compound; system; theory; remark; result
Si(100)-(2×1), with one OH and one H on each dimer, and every OH on the same side of the row; "Hf atom (in C16H41HfN4; bonded to 4 N, and to O of the surface) of reacted Hf(NEt2)4 (turned into C16H41HfN4 (with H from the slab, on O)), coverage 0.42 per nm²"; r2SCAN+rVV10; "the surface is metastable, as it has a lower form; other products may be lower"; "shortest Hf–N bond length 2.03 Å; length of the longest hafnium–nitrogen bond 2.43 Å; distance from adsorbate Hf to the bonded surface O atom 2.08 Å; z coordinate relative to the highest non-hydrogen atom of the slab without adsorbate 2.2 Å"
bare (0001)-oriented β-Si₃N₄ surface; Hf atom (bonded to 3 N and C, and to 3 N of the surface) of intact adsorbed HfCp(NMe2)3, at a coverage of 0.67/nm²; r2SCAN+rVV10; "the surface is metastable, as it has a lower form; partly dissociated, with a bond stretched by over 18%; at best metastable, as a reacted form is lower"; "shortest Hf–N bond length 2.15 Å; length of the longest hafnium–nitrogen bond 2.36 Å; internuclear distance of the hafnium-carbon bond 2.59 Å; minimum adsorbate–substrate bond length d(Hf–N) 2.22 Å; max. Hf-N bond length (adsorbate-substrate) 2.59 Å; z coordinate relative to the highest non-hydrogen atom of the slab without adsorbate 1.2 Å"